## NdIr3B2 (neodymium iridium boride) in P6/mmm, #191
DFT-PBEsol results
density: 15.23 g/cm³
states at Fermi level: 0.42 per eV per atom

## Cu4Zn2Sc2S7 (copper zinc scandium sulfide) in P3m1, #156
DFT-r2SCAN results
density: 4.37 g/cm³
cohesive energy: 4.21 eV/atom
states at Fermi level: 0.218 per eV per atom

## Hf4Ir2Ga16H in I4mm, no spin
DFT-r2SCAN results
density: 9.84 g/cm³
cohesive energy: 4.16 eV/atom
states at Fermi level: 0.291 per eV per atom

## ThOSe in P4/nmm, #129
DFT-r2SCAN results
density: 9.41 g/cm³
energy above competing phases: -98 meV/atom
cohesive energy: 6.98 eV/atom
lab value: density 9.61 g/cm³ (PbFCl type, directly measured density)